Simulation summary

ordered Ga0.2Al0.8N (Imm2) / PBEsol / heat of formation -1.32 eV atom⁻¹
Al2GeSiO7 (Cm) / SevenNet-0 (machine-learned potential) / volume per atom 10.8 Å3/atom